{"formula": "Cs2TlInBr6", "sg": "P2_1/c", "xc": "r2SCAN+rVV10", "In 5s-band center vs. VBM (occupied states) [eV]": -6.14, "occupation n_5p per In atom": 1.5, "occupation n_4p per Br atom": 5.5, "Br 4p-band center vs. VBM (occupied states) [eV]": -1.74}
{"formula": "Ta4MoSe9S", "sg": "R3m", "xc": "r2SCAN+rVV10", "S quadrupolar coupling constant CQ (absolute value) [MHz]": 5.00, "highest-frequency S NQR line [MHz]": 2.50}
{"formula": "Ag2Te2Se5", "sg": "Ima2", "xc": "r2SCAN+rVV10", "atomic volume [Å³/atom]": 27.8}
{"formula": "Rb2WF8", "sg": "Imm2", "xc": "DFT (r2SCAN)", "atomic volume [Å³/atom]": 16.4}
{"formula": "TlGa3Cl8", "sg": "C2/m", "xc": "DFT (r2SCAN)", "electronic band gap at the r2SCAN level without SOC [eV]": 4.13}
{"formula": "BaSb2O6 (barium metaantimonate)", "sg": "P-31m", "xc": "r2SCAN + SOC", "valence-band spin splitting [meV]": 0.00, "linear spin-splitting coefficient for holes [eV Å]": 0.00, "conduction band spin-splitting energy [meV]": 0.00, "spin-splitting strength α in the conduction band [eV Å]": 0.00}
{"formula": "Zr3Ni2CuAl3", "sg": "P-62m", "xc": "DFT (r2SCAN)", "EFG Vzz (Al) [×10²¹ V/m²]": -1.07, "asymmetry parameter of the electric field gradient at Al": 0.83, "Al quadrupolar coupling constant CQ (absolute value) [MHz]": 3.79, "highest-frequency Al NQR line [MHz]": 1.03}
{"formula": "Sc4CN", "sg": "P2/m", "xc": "DFT (r2SCAN)", "color coordinate L*": 58, "a* value": 2, "b* value": -2, "CIELAB chroma": 2}
{"formula": "PdGaF5", "sg": "Immm", "xc": "DFT (r2SCAN)", "rate of change of the band gap with pressure [meV/GPa]": -12.7, "calculated V(dE_g/dV) [eV]": 1.31, "calculated change in the smallest direct energy gap per unit volumetric strain [eV]": 1.32, "fractional change in magnetic moment per fractional change in volume": 0.13, "inverse volume compressibility [GPa]": 103}
{"formula": "C28H24CoN18", "sg": "P-1", "xc": "r2SCAN+rVV10", "electron DOS effective mass [m_0]": 11, "CB effective density of states at 300 K [cm^-3]": 9.7e+20, "energy distance to the next-lowest conduction band with the same spin orientation [eV]": 1.50, "separation between Ec↑ and Ec↓ [eV]": 1.53, "effective hole mass for density of states calculations [m_0]": 15, "effective density of states at the valence band edge at 300 K [cm^-3]": 1.4e+21}
{"formula": "ScSbTe", "sg": "Pnma", "xc": "r2SCAN+rVV10", "occupation n_3d per Sc atom": 1.9, "Sc 3d-band center vs. VBM (occupied states) [eV]": -2.48, "occupation n_5s per Sb atom": 1.7, "Sb 5s-band center vs. VBM (occupied states) [eV]": -9.60, "occupation n_5p per Sb atom": 3.4, "Sb 5p-band center vs. VBM (occupied states) [eV]": -3.49}
{"formula": "Y3Mg2RhPt2Zn", "sg": "Amm2", "xc": "DFT (r2SCAN)", "hyperbolic window width [eV]": 0.00, "⟨ε2^inter⟩ (800–2500 nm)": 43}
{"formula": "Nb2Co2AlBi", "sg": "I-42d", "xc": "DFT (r2SCAN)", "⟨q_Bader⟩(Nb) [e]": 1.06, "⟨q_Bader⟩(Co) [e]": -1.69, "⟨q_Bader⟩(Al) [e]": 1.61, "⟨q_Bader⟩(Bi) [e]": -0.37}
{"formula": "Ca2Zn5Al3", "sg": "Ibam", "xc": "DFT (r2SCAN)", "occupation n_3d per Zn atom": 10, "occupied Zn 3d band center relative to the Fermi level [eV]": -7.51, "occupation n_3p per Al atom": 3.3, "occupied Al 3p band center relative to the Fermi level [eV]": -2.52}
{"formula": "Rb3Al2P3", "sg": "P2_1/m", "xc": "r2SCAN + SOC", "valence-band spin splitting [meV]": 0.00, "linear spin-splitting coefficient for holes [eV Å]": 0.00, "conduction band spin-splitting energy [meV]": 0.00, "spin-splitting strength α in the conduction band [eV Å]": 0.00}
{"formula": "Nb2Pd3Pt4", "sg": "C2/m", "xc": "DFT (r2SCAN)", "⟨q_Bader⟩(Nb) [e]": 1.64, "⟨q_Bader⟩(Pd) [e]": -0.26, "⟨q_Bader⟩(Pt) [e]": -0.62}
{"formula": "Pd3InBi2", "sg": "Cmcm", "xc": "DFT (r2SCAN)", "atomic volume [Å³/atom]": 21.7}
{"formula": "Cd2MnPaO6", "sg": "P-1", "xc": "r2SCAN+U", "energy separation to the next valence band of the same spin [eV]": 0.90}
{"formula": "La2Cu2AsO2S", "sg": "P4mm", "xc": "DFT (r2SCAN)", "hyperbolic window width [eV]": 0.88, "⟨ε2^inter⟩ (800–2500 nm)": 3.9}
{"formula": "AgMgVO4", "sg": "I-4", "xc": "DFT (r2SCAN)", "O quadrupolar coupling constant CQ (absolute value) [MHz]": 1.54, "highest-frequency O NQR line [MHz]": 0.432}
{"formula": "KSr2InBr6", "sg": "R3", "xc": "r2SCAN+rVV10", "atomic volume [Å³/atom]": 37.7}
{"formula": "Ti2RhZn", "sg": "P4/mmm", "xc": "DFT (r2SCAN)", "⟨q_Bader⟩(Ti) [e]": 1.33, "⟨q_Bader⟩(Rh) [e]": -1.81, "⟨q_Bader⟩(Zn) [e]": -0.84}
{"formula": "YPtCu", "sg": "P-6m2", "xc": "DFT (r2SCAN)", "optical dielectric constant (real part, 633 nm)": 3.3, "absorptive part ε2 of the complex permittivity for 633 nm light": 19}
{"formula": "Sr2CuIn7", "sg": "P-4m2", "xc": "DFT (r2SCAN)", "avg. Bader vol. (Sr) [Å^3]": 22.0, "avg. Bader vol. (Cu) [Å^3]": 21.6, "avg. Bader vol. (In) [Å^3]": 29.4}